When the etch step (*Si)2(*SiI)SiI + I(g) → (*Si)2SiI2 + *SiI• (I• breaking the Si-Si dimer bond) on Si(100)-(2×1):I with one I on each dimer atom (periodic surface cell, 1.18 nm² in area) is calculated with RPBE//r²SCAN+rVV10 (remark: r2SCAN+rVV10 missed its lab check on barriers; a higher saddle may lie on the way; includes the strain of a crowded layer; semilocal DFT tends to lower or remove radicals' barriers; the saddle may be that of another motion), the activation energy from the adsorbed state is 2.21 eV.

We ran DFT-r2SCAN on the planar fault with fault vector ≈ [0.67 -0.67 0.5] obtained by relaxing the 1/2[1 -1 1](1 1 0) APB in CsCl-type IrAl (remark: not checked against measurements; it slid to another displacement vector as it relaxed) and found that its antiphase boundary energy is 0.579 J/m².

When gaseous Sn(SiH3)⁺ (singlet, cation of: (silyl)tin) is calculated with ωB97X-D3(BJ), the Sn-Si internuclear distance is 2.617 angstrom.

When 12.5 cat.% Al + 6.25 cat.% Si co-doped tetragonal Hf₀.₅Zr₀.₅O₂ (P42/nmc) with compensating O vacancies on 3.12% of O sites (zero external stress, random alloy modelled by one Hf₁₃Zr₁₃Al₄Si₂O₆₂ SQS) is calculated with DFT-HSE06 (remark: not checked against measurements; the tetragonal cell is distorted, and is tetragonal only on average), the smallest of the three pseudocubic lattice parameters is 5.006 angstrom, the median of the three pseudocubic lattice parameters is 5.052 angstrom and the maximum pseudocubic lattice parameter is 5.221 angstrom.

We ran DFT-r2SCAN on an In atom (bonded to 6 O; to 5 O without the defect; 2.68 Å from the defect) at interstitial H (charge -1; as a hydroxyl; nearest metals Zn at 2.4 Å, Zn at 2.4 Å, In at 2.6 Å, In at 2.7 Å and In at 2.9 Å) in a-InGaZnO (In:Ga:Zn = 3:1:2) (remark: such values missed their lab check, which had only other elements; a learned potential made the glass; the structure isn't a minimum in HSE06; it may ionize in a larger cell; metals trap two of the electrons, and in HSE06 such forms are almost never as stable as charge +1; includes a lasting rearrangement of the glass) and found that its quadrupole coupling constant C_Q of ¹¹⁵In is -159 MHz and its asymmetry parameter η of the electric field gradient tensor is 0.35.

When palladium incorporated on the silicon sublattice (PdSi) in alpha-quartz silicon(IV) oxide (total magnetization (μB): 1 for q = -1, 0 for q = -2, metastable minimum for q = -2) is calculated with DFT-r2SCAN (remark: a lower state was found; this method missed its lab check), the (2−/−) charge transition level above the VBM is 4.57 eV and the (2−/−) charge transition level below the CBM is 2.04 eV.

When the reaction AlH(EtCp)* → AlH* + (EtCp)* on Al-terminated RuAl(100) is calculated with rev-vdW-DF2 (remark: this method puts whole depositions too far uphill), the reaction energy relative to isolated adsorbed species, without coadsorbate interactions is -0.06 eV.

When platinum incorporated on the gallium sublattice (PtGa) in gallium mononitride (net magnetization 3 μB (q = 0), 2 μB (q = -1)) is calculated with DFT-HSE06 (remark: such values missed their lab check), the energy released on relaxing charge state 0 from the equilibrium geometry of charge state -1 to its own is 0.65 eV, the dimensionless Huang–Rhys coupling constant S for the defect relaxing in charge state 0 from its charge -1 geometry is 32, the effective vibrational quantum ħΩ at charge 0 along the generalized coordinate Q between charge states 0 and -1 is 17 meV, the energy released on relaxing charge state -1 from the equilibrium geometry of charge state 0 to its own is 0.53 eV, the dimensionless Huang–Rhys coupling constant S for the defect relaxing in charge state -1 from its charge 0 geometry is 24 and the effective vibrational quantum ħΩ at charge -1 along the generalized coordinate Q between charge states 0 and -1 is 17 meV.

We ran DLPNO-CCSD(T)/CBS//B3LYP-D4 plus ωB97M-V/SMD solvation on silicon–carbon bond cleavage by HF under aqueous conditions for SiC or SiCO modeled as the cluster Si(OH)₂F-CH₂SiH₃ (with 3 extra explicit water molecules and 1 M etchant, via an associative route other than the lowest route identified) (remark: this method missed its lab check) and found that its overall free-energy barrier ΔG‡ (25 °C, largest climb from the reactants or any earlier minimum) is 163.4 kJ mol⁻¹.

We ran rev-vdW-DF2 on TiH(NH) adsorbed on TiN(100) exposing both N and Ti atoms and found that its adsorbate N–H bond length is 1.02 angstrom.

We ran DFT-r2SCAN on the bcc Mo(110) / about 7 Å of melt-quenched MoO2 / hcp Ru(0001) junction (the lowest in energy of 3 small samples, listed from the bottom up, matched at 14:15 surface cells, strained by up to 1.4%, each crystal's close-packed rows turned from the last one's by 11°) (remark: a learned potential made the glass; the film has reacted with the leads) and found that its Q_Bader/A of the lower Mo is 9.2 e/nm², its Bader charge per area on the MoO₂ (positive = electron deficit) is -8.0 e/nm² and its net sheet charge density of the upper Ru (Bader partitioning) is -1.2 e/nm².

When the bond scission of adsorbed CH₃O that gives CH₃* and O* on molybdenum (321) is calculated with RPBE//rev-vdW-DF2 (remark: not checked against measurements), the reaction energy relative to isolated adsorbed species, without coadsorbate interactions is -1.22 eV.

We ran DFT-r2SCAN on polar orthorhombic (Pca21) Hf₀.₅Zr₀.₅O₂ with Ba on 3.12% of the cation sites and compensating vacancies on 1.56% of the O sites (film orientation (111), -1% biaxial strain, Zr₁₆Hf₁₅BaO₆₃ simulation cell, one quasi-random structure) (remark: not checked against measurements) and found that its unit-cell parameter a is 5.262 angstrom, its lattice constant b is 5.038 angstrom and its c-axis lattice constant is 5.086 angstrom.

We ran a collision-limit estimate on r²SCAN-D4//PBE0-D3(BJ) on the gas-phase reaction IrCp(vtms)(CO) → IrCp(CO) + SiMe3(vinyl) (vtms: vinyltrimethylsilane) (remark: not checked against measurements; a ground state's spin is unsure) and found that its upper limit of log10 k∞ (k∞ in s⁻¹) at 200 °C is -6.6, its upper limit of log10 k∞ (k∞ in s⁻¹) at 300 °C is -1.7 and its upper limit of log10 k∞ (k∞ in s⁻¹) at 400 °C is 1.6.

When the 24 Zn atoms in amorphous In-Ga-Zn oxide (In:Ga:Zn = 1:3:2) (defect-free, quenched sample 4) is calculated with DFT-r2SCAN (remark: not checked against measurements; a learned potential made the glass), the std dev of initial-state ΔBE(Zn 1s) over atomic sites is 0.26 eV, the minimum initial-state ΔBE(Zn 1s) referenced to the average BE is -0.38 eV and the initial-state EB,max − ⟨EB⟩ for the Zn 1s level of these atoms is 0.48 eV.

When the antiphase domain boundary on (001) in scandium trialuminide in Pm-3m, #221 (R = 1/2[110]) is calculated with LDA on r²SCAN geometries (remark: the same calculation in r2SCAN missed its lab check), the planar fault energy is 376 mJ/m².